DFT results

[HSEsol] α-cristobalite SiO2 (space group P41212): calculated energy gap = 7.38 eV; vs experiment: SiO2 (quartz, P3121): band gap 9.0 eV (approximate)
[PBE+D3(BJ)] W2Mo2S3Se5 (space group P3m1): ΔH_f = -0.75 eV per atom
[rVV10] Sc2AlN3 (space group P-3m1): average volume per atom = 10.6 Å^3/atom
[PBEsol] BiIn3O6 (space group R3), +1% biaxial strain in the (0001) plane: calculated energy gap = 1.69 eV
[PBE] Sr2TiNbO6 (space group P4/mmm, #123), under biaxial strain of -1% in the (001) plane: strain-induced change in total energy = 3.339 meV atom⁻¹, half-trace of the in-plane stress tensor (compression negative) = -3.919 GPa
[GW (G0W0 from PBE)] h-BN, 1.5 GPa: calculated energy gap = 4.85 eV; vs experiment: BN (hexagonal, P63/mmc) at ambient pressure: band gap 6.4 eV (approximate)
[r²SCAN+D3(BJ)-ATM] VNbS2Se2 (space group P3m1, #156): electronic density of states near the Fermi level (within about 0.2 eV) = 0.462 states/eV per atom, near-E_F spin polarization = 9.76 %, largest local spin magnetic moment μ_spin = 0.947 μ_B
[PBE] ordered Ge0.25Si0.75O2 (space group C2/m, #12), under biaxial strain of +0.5% in the (100) plane: distance from oxygen to the furthest atom in its first coordination sphere = 1.927 Å, (100) out-of-plane strain = -0.461 %
[optB88-vdW] TiMo3Te8 (space group P-6m2) (remark: without LO-TO splitting): maximum zone-center phonon frequency (no LO-TO splitting) = 271 1/cm
[Stillinger-Weber (force field)] ordered Cd0.5Zn0.5S (space group P3m1, #156), -0.75% uniaxial deformation along [1-100]: average volume per atom = 22.1 Å^3/atom
[CHGNet 0.3.0 (machine-learned potential)] RuCo3Si4 (space group R3, #146), under biaxial strain of -1.5% in the (0001) plane: strain-induced change in total energy = 4.466 meV atom⁻¹, half-trace of the in-plane stress tensor (compression negative) = -4.132 GPa
[r2SCAN] cubic SnTiO3: directional harmonic mean hole mass ⟨1/m_h*⟩⁻¹ = 0.370 m₀
[HSE06] ordered RuGe0.25Si0.75 (space group R3, #146), under biaxial strain of +1.5% in the (0001) plane (remark: doubtful): calculated minimum direct band gap = 0.721 eV
[MACE-MPA-0 (machine-learned potential)] ordered CaHf0.5Zr0.5O3 (space group Fm-3m, #225), 3 GPa: average volume per atom = 13.9 Å^3/atom
[PBE+D3] CuC5N3H4S (space group P2_1, #4), 4 GPa: calculated energy gap = 1.16 eV
[PBE] Co2IrNiAs2 (space group P-62m), -1% biaxial strain in the (0001) plane: total magnetic moment per atom = 0.16 μ_B/atom
[MACE-MPA-0 (machine-learned potential)] TiRuO4 (space group P-42_1m, #113), under biaxial strain of +1% in the (100) plane: average volume per atom = 10.9 Å^3/atom
[WC] VGa3 (space group Pm-3n, #223), 10 GPa (remark: not the ground state): electronic density of states near the Fermi level (within about 0.2 eV) = 0.845 states/eV per atom, near-E_F spin polarization = 61.30 %, largest local spin magnetic moment μ_spin = 0.488 μ_B
[PBE] Sr3Zr2NbO9 (space group P-3m1, #164), +0.75% uniaxial deformation along [11-20]: electronic density of states near the Fermi level (within about 0.4 eV) = 0.200 states/eV per atom, strain-induced change in total energy = 0.467 meV atom⁻¹, uniaxial stress σ (positive in tension) = 1.367 GPa
[LDA (VWN)] sinoite (Si2N2O): calculated minimum direct band gap = 4.749 eV
[PET-OMat-S (machine-learned potential)] Ni3Au3Sn2 (space group Pmm2, #25): ΔH_f = -0.01 eV per atom
[PBE] PtIr3Ge2Si2 (space group Amm2): ρ_calc = 13.67 g/cm³, average nearest-neighbor distance = 2.507 Å, cell length a = 3.783 Å, b-axis length = 6.022 Å, lattice constant c = 10.38 Å, mean distance between the Ir site and its first-shell neighbors = 2.700 Å
[PBEsol] Li2CuGaAs2 (space group R3m, #160), 10 GPa: cell length a = 3.967 Å, lattice constant c = 19.43 Å, ρ_calc = 5.586 g/cm³, average nearest-neighbor distance = 2.357 Å, average distance from the Ga site to its 10 nearest neighbors = 2.714 Å
[PBE] MgSnO3 (space group R3c), -1% uniaxial strain along [0001]: strain-induced change in total energy = 0.647 meV atom⁻¹, uniaxial stress σ (positive in tension) = -1.988 GPa